According to rev-vdW-DF2//r²SCAN+rVV10, the reaction Cl* + Hf(NEtMe)4 → NEtMe* + HfCl(NEtMe)3 (Hf(NEtMe)4 = tetrakis(ethylmethylamido)hafnium) on chlorinated m-HfO₂(-111) (2.3 terminal Cl/nm², 6.9 bridging Cl/nm²) (1.31 nm² surface unit cell) (remark: r2SCAN+rVV10 missed its lab check on barriers; includes the strain of a crowded layer) has a reaction barrier from the adsorbed state of 1.54 eV and a ΔE‡ relative to the separated reactants of 0.81 eV.
At the rev-vdW-DF2//r²SCAN+rVV10 level, bis(ethylcyclopentadienyl)ruthenium adsorbed on a full inhibitor layer of aniline (bound by aniline → C6H6N* + ½ H2; 3.0 per nm²), less one molecule per cell, on bare Rh(111) (0.99 nm² cell) (remark: not checked against measurements; its electronic state is in doubt; r2SCAN+rVV10's magnetism here may be an artefact) shows a molecular ΔE_ads (negative for binding) of -0.94 eV.
According to r²SCAN+rVV10, bis(acetylacetonato)dioxomolybdenum adsorbed on a full inhibitor layer of butanethiol (bound by BuSH → C4H9S* + ½ H2; 5.6 per nm²), less one molecule per cell, on bare (100) face of TiN (1.78 nm² surface unit cell) (remark: not checked against measurements; its electronic state is in doubt; the reference layer relaxed to a lower form) has a molecular ΔE_ads (negative for binding) of -0.64 eV.
At the transition-state theory on rev-vdW-DF2//r²SCAN+rVV10 level, the reaction O-H* + Mo(MeCp)(CO)2(NO) → O-Mo(CO)2(NO)* + MeCpH (Mo(MeCp)(CO)2(NO) = dicarbonyl(methylcyclopentadienyl)(nitrosyl)molybdenum) at a full inhibitor layer of bis(dimethylamino)dimethylsilane (bound by SiMe2(NMe2)2 + H* → SiC4H12N* + C2H7N; 2.1 per nm²), less one molecule per cell, on amorphous SiO₂ with 4.1 OH/nm² (1.45 nm² surface unit cell, gas-phase pressure of 10 Pa) (remark: not checked against measurements; a higher saddle may lie on the way; an unconfirmed saddle; one patch of a glass that a learned potential made; the reference layer relaxed to a lower form; the slab has a lower form; with estimated vibrations) shows an Arrhenius activation energy of the reaction from the adsorbed state at 250 °C of 1.79 eV, a decadic logarithm of the rate coefficient in s⁻¹ for reaction out of the adsorbed state at 250 °C of -5.3, a log10 of the back-reaction rate constant in s⁻¹ at 250 °C of 3.4 and a lg of the reactive collision probability at the surface at 250 °C of -18.0.
According to RPBE//r²SCAN+rVV10, the reaction C6H5* + H2O → C6H6 + OH* at a full inhibitor layer of C6H6 (bound by C6H6 → C6H5* + ½ H2; 2.7 per nm²) on bare W(110) (1.48 nm² cell) (remark: r2SCAN+rVV10 missed its lab check on layers' densities and losses; includes a rearrangement of the surface) has a reaction barrier from the adsorbed state of 0.14 eV.
At the transition-state theory on rev-vdW-DF2//r²SCAN+rVV10 level, the reaction Ru(EtCp)2 → Ru(EtCp)* + EtCp* (Ru(EtCp)2 = bis(ethylcyclopentadienyl)ruthenium) on bare Ta(110) slab (1.23 nm² surface unit cell, gas-phase pressure of 10 Pa) (remark: this method missed its lab check on sticking probabilities; a higher saddle may lie on the way; the adsorbed molecule has a nearly broken bond) shows an Arrhenius activation energy of the reaction from the adsorbed state at 250 °C of 0.75 eV and a decadic logarithm of the rate coefficient in s⁻¹ for reaction out of the adsorbed state at 250 °C of 6.7.
According to optB88-vdW//r²SCAN+rVV10, the reaction MoCl5 → MoCl4* + Cl* at a full inhibitor layer of (dimethylamino)trimethylsilane (bound by SiMe3(NMe2) → SiC5H14N* + ½ H2; 1.9 per nm²) on bare Cu(110) (1.08 nm² cell) (remark: not checked against measurements; an unconfirmed saddle; the inhibitors move aside, over an unknown barrier) has a ΔE‡ relative to the separated reactants of -2.44 eV, a reaction barrier from the adsorbed state of 0.32 eV and an increase in TS energy caused by the inhibitor, relative to the uninhibited surface, each at its best site of 1.20 eV.
According to transition-state theory on rev-vdW-DF2//r²SCAN+rVV10, the reaction HfCp(NMe2)3 → Hf(C5H5)(NMe2)2* + NMe2* (HfCp(NMe2)3 = (cyclopentadienyl)tris(dimethylamido)hafnium) at a full inhibitor layer of octylphosphonic acid (bound by OctPO3H2 → PC8H18O3* + ½ H2; 5.7 per nm²) on bare Ru(0001) slab (1.57 nm² surface unit cell, gas-phase pressure of 10 Pa) (remark: not checked against measurements; a surface atom is drawn up, over an unknown barrier; from a constrained structure, not a true saddle; the final products' energy is unknown; with estimated vibrations) has a log10(r_net / s⁻¹) per site at 150 °C, competing reactions neglected of -125.2, a log10(r_net / s⁻¹) per site at 250 °C, competing reactions neglected of -102.6 and a log10(r_net / s⁻¹) per site at 350 °C, competing reactions neglected of -87.3.
According to transition-state theory on rev-vdW-DF2//r²SCAN+rVV10, the reaction Ru(EtCp)2 → C14H17Ru* + H* (by C-H scission; Ru(EtCp)2 = bis(ethylcyclopentadienyl)ruthenium) at a full inhibitor layer of 3-hexyne (bound by hexyne + H* → C6H11*; 2.7 per nm²) on amorphous MoO3 with 4.1 OH per nm² (a model of molybdenum's native oxide) (1.46 nm² cell, gas at 10 Pa) (remark: not checked against measurements; a higher saddle may lie on the way; its electronic state is in doubt; no saddle was found; one patch of a glass that a learned potential made; the products lie above the transition state; with estimated vibrations) has a log10 of the forward rate per site in s⁻¹ at 250 °C, ignoring the reverse reaction of -2.2.
According to optB88-vdW//r²SCAN+rVV10, the reaction O-H* + SiHCl3 → O-SiCl3* + H2 on amorphous Al₂O₃ with 7.2 OH/nm² (1.11 nm² surface unit cell) (remark: not checked against measurements; one patch of a glass that a learned potential made; other bonds change too; the slab has a lower form) has a ΔE_rxn (separated reactants → adsorbed products) of -1.44 eV.